Computed values

triclinic ThP2O7 (No. 2) | HSEsol | net spin moment 0.0 μB per atom
triclinic Ni4(NO2)(NO3)7 (No. 1) | r²SCAN+U+rVV10 | net spin moment 0.0 μB per atom
rhombohedral Hf8In2Al2N5 (No. 166) | DFT (r2SCAN) | net spin moment 0.0 μB per atom
orthorhombic MgB2C2 (No. 64) | r²SCAN+rVV10 | net spin moment 0.0 μB per atom
tetragonal Ni9SiTe2 (No. 99) | DFT (r2SCAN) (remark: the magnetic order is undecided) | net spin moment 0.2 μB per atom
tetragonal K2LiPtF5 (No. 123) | r²SCAN+rVV10 | net spin moment 0.0 μB per atom
hexagonal Ti5In2B8 (No. 187) | DFT (r2SCAN) | net spin moment 0.0 μB per atom
trigonal CoNi2Ga3 (No. 164) | DFT (r2SCAN) | net spin moment 0.0 μB per atom
trigonal RbHf2Zr2TiN6 (No. 164) | DFT (r2SCAN) | net spin moment 0.0 μB per atom
BiAlO3 (Pmc21) | DFT (r2SCAN) | net spin moment 0.0 μB per atom
tetragonal SrZrAsN (No. 129) | DFT (r2SCAN) | net spin moment 0.0 μB per atom
orthorhombic Sn2GeI6 (No. 70) | r²SCAN+rVV10 | net spin moment 0.0 μB per atom
hexagonal GaTe | r²SCAN+rVV10 | net spin moment 0.0 μB per atom
hexagonal LuScO3 (No. 185) | DFT (r2SCAN) | net spin moment 0.0 μB per atom
trigonal Na2Ti15N18 (No. 162) | DFT (r2SCAN) | net spin moment 0.0 μB per atom
rhombohedral Mg17V6O32 (No. 166) | hybrid DFT (HSE06) | net spin moment 0.0 μB per atom